Simulation summary

Within r2SCAN, the (0 1 0) ordered GaP0.6Sb0.4 surface in Imm2 (10.1 Å thick) is found to have an ionization potential of 4.87 eV.
Within PET-MAD-S 1.6 (machine-learned potential), the (1 0 1) LaAgF4 surface in P4/mmm (9.9 Å thick) is found to have a surface energy of 0.46 J/m².